| Formula | Space group | Case | Method | Remark | Result |
|---|---|---|---|---|---|
| rearranged form of fluorinated β-Ga2O3(010), with terminal F and bridging F, after replacing 2.2 O per nm² by 2 F each | - | reaction O(surface) + 2 HF(g) → 2 F(surface) + H2O(g), 1.37 nm² cell | RPBE//r2SCAN+rVV10 | not checked against measurements; a rebuilt layer, which a real surface needn't reach | mean reaction energy (from zero up to this coverage) -0.67 eV; mean reaction energy (from 1.5 per nm² up to this coverage) -0.94 eV |
| amorphous In-Ga mixed oxide with a molar In-to-Ga ratio of 3:1 | - | In atom (bonded to 6 O at 2.11 to 2.21 Å), defect-free quenched configuration #2 | r2SCAN with semicore states | such values missed their lab check, which had only other elements; a learned potential made the glass | quadrupole coupling C_Q of ¹¹⁵In 84 MHz |
| low-density a-InGaZnO4 (ρ = 4.75 g/cm³) | - | O atom (bonded to 1 In, 1 Ga and 1 Zn; 2.63 Å from the defect) at interstitial H (charge -1; as H on metal; nearest metals In at 1.9 Å, In at 2.1 Å, In at 2.8 Å, In at 2.8 Å and Zn at 2.9 Å) | r²SCAN | such values missed their lab check; a learned potential made the glass; the structure isn't a minimum in HSE06; usually not the lowest form at this charge | quadrupole coupling C_Q of ¹⁷O 3.85 MHz; field-gradient asymmetry η 0.55 |
| wurtzite ZnO with Mg on 33.3% of the cation sites | - | (0001) film at +1% biaxial strain, one quasi-random Zn32Mg16O48 cell, single domain | r²SCAN | not checked against measurements | piezoelectric constant e33 1.57 C/m²; piezoelectric constant e31 -0.58 C/m²; piezoelectric constant e15 -0.42 C/m²; piezoelectric constant e31,f of a clamped film -1.52 C/m² |
| 0.5 ML O(3-fold hollow)/Mo(110)-(2×1) | - | C atom (in C8H8O2Ru; bonded to H, 2 C and Ru; one of 2 alike) of reacted tricarbonyl(1,3-cyclohexadiene)ruthenium (split into C8H8O2Ru (on Mo and O) and CO (on Mo)), surface coverage 0.89 nm⁻² | PBEsol ΔSCF on r2SCAN+rVV10 geometries | its lab check passed, but had no case like this; other products may be lower | core-level C 1s binding energy (from the Fermi level, calibrated to one measured line) 283.80 eV |
| gas-phase reaction GeH3(nPr) → GeH2 + C3H8 | - | - | transition-state theory on CCSD(T)//PBE0-D3(BJ) | not checked against measurements | log10 of the high-pressure rate constant in s⁻¹ (200 °C) -13.0; log10 of the high-pressure rate constant in s⁻¹ (300 °C) -8.3; log10 of the high-pressure rate constant in s⁻¹ (400 °C) -5.1 |
| wurtzite GaN | - | N_i-B_Ga associate, charge 0, spin 1/2, about Cs symmetry, nucleus: B with 4 N at 1.50 to 1.65 Å, part of the defect, 1.5 Å from the atom with the most spin | HSE06 | - | quadrupole coupling eQVzz/h of ¹¹B -0.53 MHz; field-gradient asymmetry η 0.13; net spin on the atom (in its Voronoi cell) 0.000 electrons; net s spin on the atom (in its PAW sphere) -0.004 electrons; net p spin on the atom (in its PAW sphere) -0.013 electrons |
| w-AlN:Lu with Lu at 25% of cation sites | - | no applied stress, one SQS realization with cell contents Al36Lu12N48, uniformly poled (one domain) | LDA | not checked against measurements | piezoelectric constant e33 2.18 C/m²; piezoelectric constant e31 -0.76 C/m²; piezoelectric constant e15 -0.34 C/m²; piezoelectric constant e31,f of a clamped film -1.90 C/m² |
| HfSiO4 | I41/amd | N on O's site next to a vacancy of O, charge +2, spin 1/2, about Cs symmetry, nucleus: O with 1 Si at 1.63 Å and 2 Hf at 2.12 to 2.30 Å, 2.71 Å from the atom with the most spin, mean of 2 alike | PBEsol on HSE06 geometries | the sign means little, as η is near 1 | quadrupole coupling eQVzz/h of ¹⁷O -2.43 MHz |
| amorphous In-Ga oxide (In:Ga = 1:1) | - | 9 non-hydroxyl O atoms (those within 4 Å of the defect) at interstitial H (charge -1; as a hydroxyl; nearest metals Ga at 2.3 Å, In at 2.5 Å, In at 2.7 Å, In at 2.7 Å and In at 2.9 Å) | r²SCAN | not checked against measurements; a learned potential made the glass; metals trap two of the electrons, and in HSE06 such forms are almost never as stable as charge +1; without the cell's charged background, about 0.2 eV higher per unit of positive charge | mean initial-state O 1s binding-energy shift (relative to the same atoms without the defect) -0.07 eV |
| coherently strained Re on Au(111) | - | film thickness 1 ML | r2SCAN+rVV10 | - | work function 5.84 eV; shortest distance from the first layer to substrate Au 2.76 Å; Bader charge per atom of the first layer 0.19 e; magnitude of the top layer's Hirshfeld spin moment per atom 0.00 μB; top layer's d-band centre relative to the Fermi level -0.70 eV |
| CH2CHCHCH2O* on Rh(111) | - | - | rev-vdW-DF2 | this method missed its lab check | formation energy (against CH4(g), H2O(g) and H2(g)) 3.26 eV |
| clean (110) facet of W | - | tetrakis(dimethylamido)hafnium adsorbed on a full inhibitor layer of 2,2,6,6-tetramethyl-3,5-heptanedione (enol) (bound by Hthd → C11H19O2* + ½ H2; 1.3 per nm²), less one molecule per cell,, in-plane cell area 1.48 nm² | optB88-vdW//r2SCAN+rVV10 | not checked against measurements | molecular adsorption energy (negative if bound) -2.79 eV |
| gas-phase reaction InMe2(nBu) → InMe2 + nBu | - | - | a collision-limit estimate on CCSD(T)//PBE0-D3(BJ) | not checked against measurements | log10 of an upper bound on the high-pressure rate constant in s⁻¹ (200 °C) -8.4; log10 of an upper bound on the high-pressure rate constant in s⁻¹ (300 °C) -3.5; log10 of an upper bound on the high-pressure rate constant in s⁻¹ (400 °C) 0.0 |
| pristine InP(110) | - | C atom (in C6H18HfN3; bonded to 3 H and N; one of 6 alike) of the adsorbed product of the step Hf(NMe2)4 → Hf(NMe2)3* + NMe2*, surface coverage 0.68 nm⁻² | r2SCAN ΔSCF on r2SCAN+rVV10 geometries | not checked against measurements; the product may have lower forms | core-level C 1s binding-energy shift (relative to C bonded to 3 H and N in gaseous Hf(NMe2)4) -0.04 eV; initial-state part of the C 1s shift (relative to C bonded to 3 H and N in gaseous Hf(NMe2)4) 1.16 eV; final-state (screening) part of the C 1s shift (relative to C bonded to 3 H and N in gaseous Hf(NMe2)4) -1.20 eV |
| an intermediate of the gas-phase ligand exchange Ga(CH3)3 + TiCl4 → Ga(CH3)2Cl + Ti(CH3)Cl3 | - | singlet, with both the old and the new bonds | PBE0-D3(BJ)//ωB97X-D3(BJ) | not checked against measurements | enthalpy at 298 K relative to the separated reactants 0.3 kJ/mol |
| NiSi2 | Fm-3m | free-standing 2.87 nm thick (100) film, 21 atomic layers, symmetric Si termination | RPBE on rescaled r2SCAN geometries | this method missed its lab check on elements' work functions | work function 4.66 eV |
| Si3Ge (P-4m2) with Bi on 6.25% of the Ge sites (7.5×10²⁰ cm⁻³) | - | ordered alloy, periodic array of neutral dopants, at the undoped r2SCAN lattice, no spin-orbit coupling | HSE06 on r2SCAN geometries | not checked against measurements | shift of the valence band edge on doping (aligned at the host's cores) -0.025 eV; spectral weight kept by the valence band edge 99 %; share of the valence band edge on Bi 2.8 %; shift of the conduction band edge on doping (aligned at the host's cores) -0.250 eV; spectral weight kept by the conduction band edge 87 %; share of the conduction band edge on Bi 8.7 % |
| an isolated pair of neutral Ar and La atoms | - | lowest electronic state found, relative to the separate atoms | scalar-relativistic LDA | not checked against measurements | interaction energy (1.2 Å apart) 80.98 eV; interaction energy (1.3 Å apart) 56.01 eV; interaction energy (1.4 Å apart) 39.06 eV; interaction energy (1.5 Å apart) 27.18 eV; interaction energy (1.6 Å apart) 18.92 eV; interaction energy (1.8 Å apart) 9.126 eV |
| NiAl | Pm-3m | vacancy-mediated migration of silver, Al sublattice, paired with V_Al, rich limits at the elemental references or the onset of spontaneous vacancy formation, other compounds not considered | optB86b-vdW on r2SCAN geometries | the same calculation in r2SCAN missed its lab check; diffusion in real samples may be far faster | activation energy of diffusion with equilibrium vacancies (Ni-rich) 2.73 eV; activation energy of diffusion with equilibrium vacancies (Al-rich) 3.79 eV |
| the reaction CCCCC* → CCC* + C2* on Al-terminated Al3Ta(110) | - | - | RPBE//rev-vdW-DF2 | - | activation barrier from the adsorbed reactant 1.10 eV |
| the reaction cyclo[C(CC)CCHCCHCH]* + O* → cyclo[C(CC)CCCCHCH]* + OH* on Ru(10-11) | - | - | RPBE//rev-vdW-DF2 | - | activation barrier from the separately adsorbed reactants 1.68 eV |
| SiC | P63mc | Ga on Si's site at the Si core of the basal 30° Shockley partial, 4H polytype, Burgers vector 1/3⟨1-100⟩, line along ⟨11-20⟩, glide plane (0001), core structure: glide set, with its core atoms paired along the line, one defect per 12.3 Å of line | r²SCAN | not checked against measurements | transition level above the bulk valence band (+1/-1, at the core) 1.12 eV; transition level above the bulk valence band (0/-1, in the bulk) 0.13 eV |
| β-Si3N4 | - | point defect As_N, Wyckoff position 6h, coordinated by 3 Si at 1.74 Å on average | r2SCAN with HSE06 band edges | - | zero phonon line (electron capture at charge +2) 4.72 eV; relaxation energy (electron capture at charge +2) 1.17 eV; mean phonon energy (electron capture at charge +2) 70 meV; lower bound on the Huang Rhys factor (electron capture at charge +2) 16.6; classical barrier to nonradiative capture (electron capture at charge +2) 2.71 eV; emission width at 300 K (electron capture at charge +2) 0.72 eV |